ZrCoCuZn (No. 216); MACE-MPA-0 (machine-learned potential); longitudinal sound velocity v_l (polycrystalline): 4.555 km/s; shear sound speed (polycrystalline): 1.720 km/s; elastic-constant Debye temperature T_D: 238.3 K
YScGa2N4 (No. 123); PET-OMat-S (machine-learned potential); lowest q = 0 optical phonon frequency ν_opt (minus sign if imaginary): -187.7 cm^-1
rutile-type iridium oxide, -1.2% (110) biaxial strain; mBEEF; electronic density of states near the Fermi level (within about 0.2 eV): 0.470 states/eV per atom
ScAgZn2 (No. 225); PBEsol; electronic density of states near the Fermi level (within about 0.2 eV): 0.366 states/eV per atom; ⟨v_F⟩: 5.958 10⁵ m/s; orientationally averaged unscreened plasma frequency: 4.784 eV; bulk resistivity × MFP, directional mean: 13.79 10⁻¹⁶ Ω m²
Sr4Ir2Pt2CN3 (No. 69); r2SCAN; electronic density of states near the Fermi level (within about 0.4 eV): 0.288 states/eV per atom; ω_max(Γ) of the simulation cell: 963.5 cm^-1
YTiB4 (Pmmm), 1 + 1 superlattice; PET-OMat-S (machine-learned potential); volume per atom: 10.3 Å^3/atom
MgCdTe2 (No. 122); PBEsol; elastic constant C33: 49.24 GPa; elastic constant C44: 17.71 GPa; ν_VRH: 0.352; longitudinal sound velocity v_l (polycrystalline): 3.394 km/s; shear sound speed (polycrystalline): 1.621 km/s; elastic-constant Debye temperature T_D: 167.8 K
LuSc2AlO6 (R3); r2SCAN; electron effective mass m*: 1.85 m0
Sr2CaO2ClBr (No. 107); PBEsol+D3; electron effective mass m*: 0.34 m0
ZrCo2P2 (No. 164), uniaxial strain ∥ [11-20]: +1%; r2SCAN; volume per atom: 14.0 Å^3/atom
CaScTaAu2 (No. 119); PBEsol; volume per atom: 22.3 Å^3/atom
MgGaAlSeSTe2 (No. 1), +1.5% biaxial strain in (010), no Poisson relaxation; HSE06; calculated E_g (direct): 2.710 eV
Si3C2Ge (I-4m2), +3% biaxial strain in the (100) plane; HSE06 (remark: doubtful); elastic strain energy: 16.08 meV atom⁻¹
NbPd6Ga (No. 123), at the lattice parameters of NbNi6Ga; HSE06; electronic density of states near the Fermi level (within about 0.2 eV): 0.135 states/eV per atom
ZnPb3Te4 (No. 160); HSE06; electron effective mass m*: 0.44 m0
ScSeF (C2/m); G0W0+BSE; lowest direct exciton binding energy: 0.339 eV; n(589 nm) with excitonic effects: 2.544
Ba2Bi2O2Se3 (No. 12); LDA (remark: doubtful); hole effective mass m_h* harmonically averaged over directions: 0.466 m0
Ru3Al5 (Cmm2); PBEsol+DMFT; calculated band-gap energy: 0.00 eV
MgGa2GeN4 (No. 6); LDA; calculated band-gap energy: 1.61 eV
YSbO4 (No. 141); r²SCAN+D3(BJ)-ATM; lowest q = 0 optical phonon frequency ν_opt (minus sign if imaginary): 56.74 cm^-1; orientationally averaged electronic relative permittivity ε_r,∞: 3.656; directionally averaged long-wavelength refractive index: 1.912; extraordinary minus ordinary refractive index: 0.145
GaBr2I (No. 2); LDA; volume per atom: 31.8 Å^3/atom
Na2AgTlBr5Cl (No. 1); r2SCAN; calculated band-gap energy: 0.72 eV
BaPtP2 (No. 10); r2SCAN; electronic density of states near the Fermi level (within about 0.2 eV): 0.088 states/eV per atom; orientationally averaged unscreened plasma frequency: 1.776 eV; bulk resistivity × MFP, directional mean: 94.77 10⁻¹⁶ Ω m²
ReO3-type tungsten trioxide, strained +4.5% in shear between [001] and [110]; GLLB-SC; calculated band-gap energy: 2.14 eV [measured: unstrained WO3 (phase not stated): band gap = 2.8 eV (indirect, approximate)]